Computed values

According to PBEsol + dilute-defect thermodynamics with r2SCAN vibrations, Si vacancy in LaSi2 in I41/amd (remark: the same calculation in r2SCAN missed its lab check on diffusion in compounds) has a log10 c_eq (per lattice site) at 400 °C, stoichiometric composition of -7.4, a base-10 logarithm of the equilibrium number of defects per lattice site at 400 °C in off-stoichiometric material with 0.2 at.% excess lanthanum of -2.2 and a base-10 logarithm of the equilibrium number of defects per lattice site at 400 °C in off-stoichiometric material with 0.2 at.% excess silicon of -9.2.
According to r2SCAN, a Zn atom (bonded to 4 O; 3.47 Å from the defect) at interstitial H (charge -1; as H on metal; nearest metals Zn at 1.7 Å, In at 1.8 Å, In at 2.8 Å, Ga at 3.3 Å and Zn at 3.5 Å) in a-InGaZnO4 (cooling rate 3 K/ps) (remark: such values missed their lab check; a learned potential made the glass; usually not the lowest form at this charge) has a C_Q(⁶⁷Zn) of 10.1 MHz and a η (EFG) of 0.51.
At the optB88-vdW//r2SCAN+rVV10 level, the reaction O-H* + Hf(NEtMe)4 → O-Hf(NEtMe)3* + HNEtMe (Hf(NEtMe)4 = tetrakis(ethylmethylamido)hafnium) on amorphous Ta2O5 with 4.7 OH per nm² (1.27 nm² cell) (remark: not checked against measurements; one patch of a glass that a learned potential made; the slab has a lower form) shows an energy change of reaction from isolated reactants to adsorbed products of -3.10 eV, a reaction energy including product desorption, relative to the separated reactants of -1.95 eV and a gaseous product desorption energy of 1.15 eV.
According to B2GP-PLYP-D3(BJ)//ωB97X-D3(BJ), the gas-phase dissociative ionization e⁻ + SnMe3I → SnMe3 + I⁺ + 2 e⁻ (remark: not checked against measurements) has a thermochemical threshold at 0 K of 13.38 eV.
According to PBE0-D3(BJ) on r2SCAN+rVV10 geometries, the reaction B-C + HF → B-F + H-C of one molecule with one B-C bond in non-crystalline SiBCN with 8 atom % H (represented by Si28B24N54C8H10) (at one representative 1.78 Å B–C bond, attacked B coordinated by 3 N and 1 C, leaving C by 3 B and 1 Si at 81°, 94° and 122° to that bond) (remark: the glass is a bond-switching model; this glass's gap and easiest reactions may be those of defects) has a calculated HOMO–LUMO gap at Γ of the initial molecule-free cell of 3.82 eV.
According to HSE06 on r2SCAN geometries, the prismatic-plane stacking fault on (11-20) in InP in P63mc (fault vector 1/2[1-101], fault spacing 29 Å) (remark: not checked against measurements; a shift away from the gap comes only from the repetition) has a calculated band-gap shrinkage of 0.046 eV, a valence band maximum relative to that of the perfect crystal of 0.056 eV and a conduction-band-edge shift with respect to the defect-free crystal, ΔE_CBM of 0.010 eV.
At the rev-vdW-DF2 level, the reaction SiFI* → SiI* + F* on Si-terminated hexagonal MoSi2(10-11) (remark: not checked against measurements; the surface itself rearranges) shows a reaction energy with each species adsorbed separately of -0.08 eV.
According to r2SCAN on HSE06 geometries, an Au_Hf center in monoclinic HfO2 in P21/c (charge 0, spin 1/2, about C1 symmetry, nucleus: O with 2 Hf at 2.07 to 2.10 Å and 1 O at 2.36 Å, with the most spin) (remark: this charge is never the stable one; in a test radical the isotropic part was over 25% off the all-electron value) has an isotropic ¹⁷O HFCC of -88.9 MHz and a ¹⁷O anisotropic hfi parameter (A∥ − a)/2 of -111 MHz.
According to HSE06-D3(BJ)//r2SCAN+rVV10, the reaction AcOH → C2H3O2* + H* (AcOH = acetic acid) on AlN(0001) slab in which three of every four top aluminum atoms carry NH2 and the fourth carries NH3 (1.00 nm² of surface per supercell) (remark: not checked against measurements; the polar slab has an unscreened field) has an energy change of reaction from isolated reactants to adsorbed products of -0.82 eV.
At the ωB97M-V//ωB97X-D3(BJ) level, the gas-phase electron-impact dissociative ionization e + TiFCl2 → TiFCl⁺ + Cl + 2e (remark: not checked against measurements) shows a thermochemical threshold at 0 K of 12.58 eV.
According to HSE06, CRe2 in P63/mmc (remark: not checked against measurements) has a ballistic conductance per unit area across the (0001) plane of 0.888 ×10¹⁵ S/m², a ballistic conductance per unit area across the (10-10) plane of 0.494 ×10¹⁵ S/m², a ballistic conductance per unit area across the (11-20) plane of 0.490 ×10¹⁵ S/m², a ballistic conductance per unit area across the (10-11) plane of 0.553 ×10¹⁵ S/m² and a ⟨G/A⟩ in the ballistic limit, averaged over all plane normals of 0.671 ×10¹⁵ S/m².
According to r2SCAN + T-matrix and Boltzmann transport, a La_Zn center in OZn (q = +1, n_def = 1 × 10²⁰ cm⁻³, no scattering by free carriers) (remark: this method missed its lab check on dopants that give free carriers; the defect's scattering is probably a little low; the longest shear waves are probably too slow) has an average rate of phonon scattering by defects at 0.5 THz from bond-stiffness changes alone of 0.20 ns⁻¹ and an average rate of phonon scattering by defects at 1 THz from bond-stiffness changes alone of 3.1 ns⁻¹.